We ran PBEsol on Ga$_\text{Au}$ in gold (12.5% Ga) (remark: doubtful: the k-mesh, or the interpolation on it, may be too coarse) and found that its density of states within about 0.4 eV of the Fermi level is 0.328 states/eV per atom.